Calculated properties

V3Sn on InGaAs2(001) by r²SCAN with HSE06 band edges (remark: this method failed its lab check) → n-type Schottky barrier height -0.01 eV